DFT results

[GGA-PBEsol] Sn₂S₃Se [Imm2, No. 44], +2.4% strain applied along the [100] axis (remark: doubtful): hole conductivity effective mass (directional harmonic mean) = 1.249 m_0
[GGA-PBEsol] BaCaHf₂O₆ [Amm2, No. 38] (remark: doubtful: two programs disagree under PBEsol): hole conductivity effective mass (directional harmonic mean) = 1.860 m_0
[GGA-PBEsol] AgSeVO₅ [Pbcm, No. 57]: hole conductivity effective mass (directional harmonic mean) = 3.190 m_0
[GFN1-xTB (tight binding)] rutile TiO2 [P42/mnm], -1.5% biaxial strain in the (001) plane: hole conductivity effective mass (directional harmonic mean) = 0.806 m_0, strain energy = 3.359 meV per atom, direction-averaged in-plane stress σ_ip (positive for tension) = -3.978 GPa [measured: unstrained TiO2 (anatase, I41/amd): hole mass 0.8 m_e]
[GGA-PBEsol] SnPtS₄ [P3̄m1, No. 164]: hole conductivity effective mass (directional harmonic mean) = 1.070 m_0
[r2SCAN+rVV10] CuBiBr₂I₂ [P2/m, No. 10], pressurized to 1.5 GPa (remark: doubtful): hole conductivity effective mass (directional harmonic mean) = 0.972 m_0
[optB88-vdW] beta-Lu₂Si₂O₇, (001) in-plane biaxial strain of +3%, no out-of-plane cell relaxation: hole conductivity effective mass (directional harmonic mean) = 2.080 m_0
[r²SCAN] LaYO₃ [C2/m, No. 12]: hole conductivity effective mass (directional harmonic mean) = 1.983 m_0